First-principles data

Compound & Space group & Functional & Result \\
\hline
C7H9CuMo3N5O10 & P21/m & r2SCAN+rVV10 & mean Bader basin volume (Cu) 9.3 Å³; mean Bader basin volume (Mo) 9.1 Å³; mean Bader basin volume (C) 9.5 Å³; mean Bader basin volume (O) 15.2 Å³; mean Bader basin volume (N) 12.3 Å³; mean Bader basin volume (H) 5.8 Å³ \\
Ca2Pt4SnSi3 & P-4m2 & r2SCAN meta-GGA & mean Bader basin volume (Ca) 13.2 Å³; mean Bader basin volume (Pt) 24.9 Å³; mean Bader basin volume (Sn) 18.2 Å³; mean Bader basin volume (Si) 13.5 Å³ \\
In4Ga5 & I4/mmm & r2SCAN meta-GGA & mean Bader basin volume (In) 23.4 Å³; mean Bader basin volume (Ga) 20.3 Å³ \\
Mg14ZnSi & Amm2 & r2SCAN meta-GGA & mean Bader basin volume (Mg) 13.9 Å³; mean Bader basin volume (Zn) 43.7 Å³; mean Bader basin volume (Si) 46.1 Å³ \\
Ti2TaZn & P4/mmm & r2SCAN meta-GGA & mean Bader basin volume (Ti) 12.1 Å³; mean Bader basin volume (Ta) 22.0 Å³; mean Bader basin volume (Zn) 18.6 Å³ \\
SrAu4Zn2 & I4/mmm & r2SCAN meta-GGA & mean Bader basin volume (Sr) 16.5 Å³; mean Bader basin volume (Au) 22.5 Å³; mean Bader basin volume (Zn) 13.5 Å³ \\
MgPdAu6 & Fmmm & r2SCAN meta-GGA & mean Bader basin volume (Mg) 5.6 Å³; mean Bader basin volume (Pd) 16.8 Å³; mean Bader basin volume (Au) 19.0 Å³ \\
PdAg3Zn4 & Pmna & r2SCAN meta-GGA & mean Bader basin volume (Pd) 17.4 Å³; mean Bader basin volume (Ag) 17.0 Å³; mean Bader basin volume (Zn) 13.5 Å³ \\